DFT results

vdW-DF2 run on rhombohedral YSr2SbO6 in R-3, #148, (11-20) facet, 5.9 Å film finished: calculated E_g (direct) = 2.372 eV